DFT results

a single Al adatom at an A step (with a square microfacet) of Ni(111) was studied in transition-state theory on r2SCAN+rVV10 with RPBE's prefactor (remark: this method missed its lab check on barriers; the prefactor is assumed, and may be tenfold off), where its rate per path of descending the step by exchange (25 °C) equals 170000 s⁻¹, its rate per path of descending the step by exchange (100 °C) equals 4.9e+06 s⁻¹, its rate per path of descending the step by exchange (250 °C) equals 2.2e+08 s⁻¹ and its rate per path of descending the step by exchange (400 °C) equals 1.8e+09 s⁻¹.
a single Nb adatom at an A step (with a square microfacet) of Ag(111) was studied in transition-state theory on RPBE with r2SCAN+rVV10's prefactor (remark: the same calculation in r2SCAN+rVV10 missed its lab check on barriers; the adatom is metastable, as it's lower once it enters or rearranges the surface; the prefactor is assumed, and may be tenfold off; only a scale, as the barrier is under 3 kT), where its rate per path of descending the step by exchange (25 °C) equals 5.8e+11 s⁻¹, its rate per path of descending the step by exchange (100 °C) equals 6.5e+11 s⁻¹, its rate per path of descending the step by exchange (250 °C) equals 7.3e+11 s⁻¹ and its rate per path of descending the step by exchange (400 °C) equals 7.9e+11 s⁻¹.
a single Hf adatom at a densely packed step edge of Nb(110) was studied in transition-state theory on RPBE with PBEsol's prefactor (remark: the same calculation in r2SCAN+rVV10 missed its lab check on barriers; the slab's magnetism may be an artefact; the prefactor is assumed, and may be tenfold off), where its rate per path of descending the step by exchange (25 °C) equals 2400 s⁻¹, its rate per path of descending the step by exchange (100 °C) equals 130000 s⁻¹, its rate per path of descending the step by exchange (250 °C) equals 1.2e+07 s⁻¹ and its rate per path of descending the step by exchange (400 °C) equals 1.5e+08 s⁻¹.
a single Co adatom at a densely packed step edge of Au(100) was studied in transition-state theory on r2SCAN+rVV10 (remark: this method missed its lab check on barriers; the prefactor is assumed, and may be tenfold off), where its rate per path of descending the step by exchange (25 °C) equals 1.1e+07 s⁻¹, its rate per path of descending the step by exchange (100 °C) equals 1.5e+08 s⁻¹, its rate per path of descending the step by exchange (250 °C) equals 2.9e+09 s⁻¹ and its rate per path of descending the step by exchange (400 °C) equals 1.5e+10 s⁻¹.
the Cu monomer at an A step (square microfacet) on Zn(0001) was studied in transition-state theory on PBEsol with r2SCAN+rVV10's prefactor (remark: the same calculation in r2SCAN+rVV10 missed its lab check on barriers; the adatom is metastable, as it's lower once it enters or rearranges the surface; only a scale, as the barrier is under 3 kT), where its rate per path of descending the step by exchange (25 °C) equals 1.6e+12 s⁻¹, its rate per path of descending the step by exchange (100 °C) equals 1.7e+12 s⁻¹, its rate per path of descending the step by exchange (250 °C) equals 1.8e+12 s⁻¹ and its rate per path of descending the step by exchange (400 °C) equals 1.8e+12 s⁻¹.
Within transition-state theory on r2SCAN+rVV10, a single Al adatom at a densely packed step edge of Pt(100) (remark: this method missed its lab check on barriers; the program warned about an electronic state; the prefactor is assumed, and may be tenfold off) is found to have a rate per path of descending the step by exchange (25 °C) of 1200 s⁻¹, a rate per path of descending the step by exchange (100 °C) of 110000 s⁻¹, a rate per path of descending the step by exchange (250 °C) of 2e+07 s⁻¹ and a rate per path of descending the step by exchange (400 °C) of 3.7e+08 s⁻¹.
Within transition-state theory on RPBE with PBEsol's prefactor, a single Nb adatom at a densely packed step edge of Rh(100) (remark: the same calculation in r2SCAN+rVV10 missed its lab check on barriers; the prefactor is assumed, and may be tenfold off) is found to have a rate per path of descending the step by exchange (25 °C) of 130 s⁻¹, a rate per path of descending the step by exchange (100 °C) of 15000 s⁻¹, a rate per path of descending the step by exchange (250 °C) of 3.3e+06 s⁻¹ and a rate per path of descending the step by exchange (400 °C) of 6.7e+07 s⁻¹.